Computed values

At the SCAN level, Cs<sub>2</sub>AuInI<sub>6</sub> (cesium gold indium iodide) (No. 123) (remark: doubtful: it includes the strain energy of another functional's geometry) shows a formation energy of -1.1 eV/atom. According to PBEsol, zinc-blende SiSn has a formation energy of 0.1 eV/atom. According to rev-vdW-DF2, TaNbS<sub>2</sub>Te<sub>2</sub> (No. 156) has a formation energy of -0.8 eV/atom. According to r2SCAN, anatase-type SnO2 (I41/amd) has a formation energy of -1.8 eV/atom. Measurements on SnO2 (cassiterite, P42/mnm) find a formation enthalpy of -1.9956 eV/atom (298 K). According to LDA, intermetallic Ag<sub>9</sub>InSnBi (No. 156) (remark: doubtful: it includes the strain energy of another functional's geometry) has a formation energy of 0.1 eV/atom. At the PBEsol level, intermetallic Li<sub>3</sub>Au<sub>5</sub> (No. 156) shows a formation energy of -0.2 eV/atom. At the LDA level, Cd<sub>5</sub>Hg<sub>3</sub>Te<sub>8</sub> (cadmium mercury telluride) (No. 6) (ordered Pm structure with 46% unlike-atom pairs) shows a formation energy of -0.3 eV/atom. According to PBEsol, BaInAs (barium indium arsenide) (No. 194) has a formation energy of -0.6 eV/atom.